* Ca2MgNi7B2 in R3m: r2SCAN density 5.86 g/cm^3, energy above the convex hull of competing phases 0 meV/atom, cohesive energy E_c 4.55 eV atom⁻¹, DOS at E_F 0.28 per eV per atom